Calculated properties

GGA-PBE gives VWNi<sub>2</sub>B<sub>2</sub> in P2<sub>1</sub>/m a theoretical density of 10.31 g/cc, an energy relative to the most stable decomposition products of 30 meV per atom, a cohesion energy of 6.42 eV per atom and a D(E<sub>F</sub>) of 0.60 per eV per atom.
HSE06+D3 gives PdPtBr<sub>4</sub> in P4<sub>1</sub> a mean atomic volume of 24.9 Å³ per atom.
r²SCAN+rVV10 predicts that LiRaBi in P6<sub>3</sub>/mmc has a ΔE<sub>f</sub> of -0.95 eV per atom.
G₀W₀@r²SCAN, before the exciton gives KMgCl3 in P4/mbm a calculated QP gap E<sub>g</sub> (G₀W₀, no e–h interaction) of 8.08 eV.
r²SCAN predicts that Rb<sub>2</sub>GaTa<sub>3</sub>O<sub>10</sub> in Cm has a calculated smallest direct band-gap energy E<sub>g</sub>,dir of 3.38 eV.
r²SCAN gives NaLaSnS<sub>4</sub> in P4<sub>1</sub>22 a mean atomic volume of 26.9 Å³ per atom.
HSE gives KCuS in Pnma a calculated smallest direct band-gap energy E<sub>g</sub>,dir of 2.92 eV.
r²SCAN+U gives β-sodium manganese(III) oxide a theoretical density of 4.21 g/cc. When it is measured, the density is 4.2 g/cm³ (β).
r²SCAN gives La<sub>2</sub>ZrS<sub>5</sub> in Pbam a mass of sulfur liberated in step 1 relative to initial sample mass of 6.1 %.
DD-RSH-CAM with spin-orbit coupling predicts that Ba<sub>2</sub>LuBiO<sub>6</sub> in Fm-3m has a calculated E<sub>g</sub> of 4.60 eV.
r²SCAN+rVV10 predicts that Na<sub>3</sub>LuI<sub>6</sub> in C2 has a mean atomic volume of 36.9 Å³ per atom.
r²SCAN+rVV10 predicts that Tl<sub>4</sub>HgTe<sub>3</sub> in Iba2 has a bulk modulus K of 25 GPa.